Simulation summary

- orthorhombic BaNa₂GeSSe₃ (Cmc2₁): DFT (PBEsol) harmonic average of the effective mass of holes over crystal directions 0.969 m_0, total-energy difference E − E(ordered Cm) -2.377 meV/atom
- trigonal KNaPH (P3m1), uniaxially strained by +1.5% along [112̄0]: DFT (PBEsol) harmonic average of the effective mass of holes over crystal directions 1.022 m_0, elastic strain energy 0.451 meV/atom, uniaxial stress (tension positive) 0.583 GPa
- triclinic Rb₄AuI₂Cl (P1̄): DFT (PBEsol) (remark: doubtful) harmonic average of the effective mass of holes over crystal directions 2.526 m_0
- tetragonal BaSr₃Zr₄O₁₂ (P4̄2m), biaxially strained by +1% in the (001) plane: r2SCAN meta-GGA (remark: doubtful) harmonic average of the effective mass of holes over crystal directions 2.674 m_0
- rhombohedral KBa₂O₆Br (R3̄), at the lattice parameters of KBa₂O₆I: r2SCAN meta-GGA (remark: doubtful: two programs disagree under PBEsol) harmonic average of the effective mass of holes over crystal directions 4.611 m_0
- CsTaCl6 (F-43m): MS-B86bl (remark: doubtful) harmonic average of the effective mass of holes over crystal directions 6.057 m_0
- MgBeSi2As4 (I-4), -2% biaxial strain in the (001) plane: DFT (PBEsol) harmonic average of the effective mass of holes over crystal directions 0.241 m_0, elastic strain energy 5.791 meV/atom, mean in-plane stress σ∥ (positive = tensile) -2.227 GPa
- cubic perovskite TlMnF₃: DFT (PBEsol) (remark: doubtful) harmonic average of the effective mass of holes over crystal directions 2.877 m_0
- trigonal Sr₂CdZnO₂S₂ (P3m1): LAK harmonic average of the effective mass of holes over crystal directions 0.693 m_0
- monoclinic C₉H₃I₂NO₂S (C2/c): DFT-LDA harmonic average of the effective mass of holes over crystal directions 3.832 m_0
- monoclinic C₆H₇NO₃ (P2₁/m): HISS (remark: doubtful) harmonic average of the effective mass of holes over crystal directions 2.612 m_0
- hexagonal Mg₂Sc₂O₅ (P6₃/mmc): MN15-L harmonic average of the effective mass of holes over crystal directions 1.614 m_0
- Si2CN4 (Aea2): GLLB-SC (remark: doubtful) harmonic average of the effective mass of holes over crystal directions 2.112 m_0
- rhombohedral CaCdC₂O₆ (R3̄): r2SCAN+D3(BJ) harmonic average of the effective mass of holes over crystal directions 2.019 m_0
- HgPb4S3Se2 (I4/mmm): MGGAC harmonic average of the effective mass of holes over crystal directions 0.322 m_0
- Ba3RhC3N3 (P63/m), +1.6% uniaxial strain along [11-20]: mBEEF harmonic average of the effective mass of holes over crystal directions 1.563 m_0
- triclinic C₁₀H₃Br₂Cl₂IN₂ (P1), at p = 2 GPa: rVV10 (remark: doubtful) harmonic average of the effective mass of holes over crystal directions 3.617 m_0
- trigonal BaGe₂Te₃ (P3̄m1), at the lattice parameters of BaSn₂Te₃: DFT (PBEsol) (remark: doubtful) harmonic average of the effective mass of holes over crystal directions 0.539 m_0
- monoclinic Cs₂KInCl₄ (Cm): r2SCAN meta-GGA harmonic average of the effective mass of holes over crystal directions 0.737 m_0, isotropic shear modulus μ (Hill approximation) 4.35 GPa, E_Hill 11.61 GPa, polycrystalline Poisson's ratio ν (Hill average) 0.335, speed of sound (longitudinal, polycrystalline) 2.391 km s⁻¹
- tetragonal RaAgSF (P4/nmm): DFT (PBEsol) harmonic average of the effective mass of holes over crystal directions 0.657 m_0, isotropic shear modulus μ (Hill approximation) 25.93 GPa, E_Hill 67.85 GPa, elastic constant C11 101.8 GPa, elastic constant C12 32.99 GPa
- orthorhombic BaPbAl₄Se₄Te₄ (C222): DFT (PBEsol) harmonic average of the effective mass of holes over crystal directions 0.485 m_0, median of the optical transition energies 4.221 eV
- rhombohedral MgSn₃C₄N₈ (R3̄m): DFT-LDA harmonic average of the effective mass of holes over crystal directions 0.476 m_0
- monoclinic Ba₅N₂SeS (Cm): GLLB-SC (remark: doubtful) harmonic average of the effective mass of holes over crystal directions 2.130 m_0
- monoclinic SnTeS₄ (P2/m), shear strain of +3% between the [100] and [010] directions: rev-vdW-DF2 (remark: doubtful) harmonic average of the effective mass of holes over crystal directions 0.520 m_0
- monoclinic C₄H₉NO₄Se (Pc), biaxially strained by +0.8% in the (001) plane: r2SCAN+D3(BJ) harmonic average of the effective mass of holes over crystal directions 2.333 m_0, elastic strain energy 0.086 meV/atom, mean in-plane stress σ∥ (positive = tensile) 0.166 GPa
- tetragonal MgTl₂CdF₆ (P4/mmm), at p = 3 GPa: r2SCAN meta-GGA (remark: doubtful) harmonic average of the effective mass of holes over crystal directions 0.876 m_0
- rhombohedral CaPbC₂O₆ (R3̄): r2SCAN meta-GGA (remark: doubtful) harmonic average of the effective mass of holes over crystal directions 3.025 m_0
- rhombohedral SnGeSeTe (R3m): mBJ harmonic average of the effective mass of holes over crystal directions 0.133 m_0
- BaSnF6 (Fm-3m), +0.8% biaxial strain in the (111) plane: DFT-LDA (remark: doubtful) harmonic average of the effective mass of holes over crystal directions 9.231 m_0
- Mg3Al2SiO8 (Cm), -0.5% biaxial strain in the (010) plane: r2SCAN meta-GGA (remark: doubtful) harmonic average of the effective mass of holes over crystal directions 3.442 m_0
- tetragonal SrPbZn₂Cl₈ (I4̄): GLLB-SC harmonic average of the effective mass of holes over crystal directions 1.417 m_0
- Au2GaAsSe4 (I-4): HSE06 hybrid DFT (remark: doubtful) harmonic average of the effective mass of holes over crystal directions 1.136 m_0